{"compound": "zero-bias junction of FE Hf0.5Zr0.5O2(001) (Pca2_1) with Ti-terminated TiN(111) on both sides", "system": "8 cation planes thick, ordered alloy, rock-salt TiN strained to fit the film, abrupt single-domain model, polarization counted from cubic fluorite, polarized from bottom to top, with one added O atom in the bottom electrode, one per 79 Å², neutral cell, planes counted from the interface that the polarization points away from", "method": "r²SCAN+rVV10", "remark": "not checked against measurements; an electrode reconstructed; the defect may be spread over several sites; the film became distorted at an interface", "density of states at the Fermi level in cation plane 1 [per eV per cation]": 0.20, "density of states at the Fermi level in cation plane 2 [per eV per cation]": 0.012, "density of states at the Fermi level in cation plane 3 [per eV per cation]": 0.0018, "density of states at the Fermi level in cation plane 4 [per eV per cation]": 0.00031, "density of states at the Fermi level in cation plane 5 [per eV per cation]": 0.0011, "density of states at the Fermi level in cation plane 6 [per eV per cation]": 0.015}